{"formula": "Ge5As2Te8", "sg": "P-3m1, #164", "xc": "DFT-HSE06", "calculated E_g [eV]": 0.24}
{"formula": "La6Ru3Te", "sg": "P2_1/m, #11", "xc": "DFT-r2SCAN", "mean net atomic charge of La from Bader analysis [e]": 1.15, "mean net atomic charge of Ru from Bader analysis [e]": -1.84, "mean net atomic charge of Te from Bader analysis [e]": -1.36}
{"formula": "C16H14Ag4I5N", "sg": "Pc, #7", "xc": "r2SCAN+rVV10", "zz component of the N electric-field-gradient tensor in its principal axis system [×10²¹ V/m²]": -2.98, "N quadrupolar asymmetry parameter η_Q": 0.24, "magnitude of the N quadrupole coupling constant [MHz]": 1.47, "highest zero-field quadrupole resonance frequency of the N nuclei [MHz]": 1.20}
{"formula": "ordered YAuGe0.5Si0.5", "sg": "P3m1, #156", "xc": "DFT-r2SCAN", "ε_2^inter(3 eV)": 9.8, "ε_2^inter(5 eV)": 9.7}